DFT results

amorphous SiCN:H dielectric whose H atomic fraction is 39% (represented by Si36N22C28H54), reaction Si-C + H2O → Si-OH + H-C of one molecule with one Si-C bond, at one 1.89 Å Si–C bond selected for a low-energy product, attacked Si coordinated by 1 H, 1 N and 2 C, leaving C by 1 H and 3 Si at 90°, 110° and 146° to that bond by PBE0-D3(BJ) on r2SCAN+rVV10 geometries (remark: the glass is a bond-switching model) → calculated gap of the cell at Γ (before the molecule comes) 5.49 eV, calculated gap of the cell at Γ (with the molecule beside it, before it reacts) 5.42 eV, calculated gap of the cell at Γ (at the transition state) 5.59 eV, calculated gap of the cell at Γ (in the product) 5.41 eV